Calculated properties

KDyP2O7·2H2O (space group No. 14) | r²SCAN (remark: 4f levels left out) | calculated least direct gap 5.52 eV
Ta2C3 (space group No. 220) | r²SCAN | density 13.05 g/cm³ | energy above competing phases 725 meV/atom | cohesive energy 7.58 eV/atom | states at Fermi level 0.47 per eV per atom
TaV2In2C2 (space group No. 164) | GGA-PBEsol | net moment 0.00 μB per atom
TiWSbAs3 (space group C2/m), (001) surface, slab: large | BEEF-vdW, on RPBE's structures | adsorption energy of H by BEEF-vdW 0.34 eV | adsorption energy of CO by BEEF-vdW -0.69 eV | adsorption energy of H less that of CO by BEEF-vdW 1.04 eV
ordered SrSe0.75S0.25 (space group No. 221) | the study of doping limits (r2SCAN+rVV10, against HSE06's band edges) | p-type doping limit above the valence-band top -0.28 eV | n-type doping limit below the conduction-band bottom -1.39 eV
Lu2Zn6Th2O6S7 (space group Amm2), (102) surface | r²SCAN | surface energy 0.83 J/m²
CeThO4 (space group P4/mmm) | GGA-PBEsol | bulk modulus 196 GPa
Al2TiO5 (space group No. 2) | r²SCAN | net moment 0.00 μB per atom
MoTe2 (space group No. 190), (0001) face | r²SCAN | ionization potential 5.05 eV [experiment: MoTe2 (P63/mmc): ionisation energy 4.9 eV ((0001) face, photoemission)]
Nb11W2InSe2 (space group No. 123) | r²SCAN | density 9.15 g/cm³ | cohesive energy 6.09 eV/atom | states at Fermi level 0.82 per eV per atom
YGaSn2 (space group No. 63), (001) face | r²SCAN | work function 4.05 eV
Mg5Bi2Se2 (space group I-42d), (103) surface | r2SCAN+rVV10 | surface energy 0.64 J/m²
LaSc2TlN (space group No. 123), (110) face | r²SCAN | surface energy 0.98 J/m²
K2CuVSe4 (space group No. 70) | r²SCAN | net moment 0.00 μB per atom
AcBiO2Te (space group No. 107) | r2SCAN+rVV10 | net moment 0.00 μB per atom
Ti4Sb2S11 (space group No. 143) | r2SCAN+rVV10 | net moment 0.00 μB per atom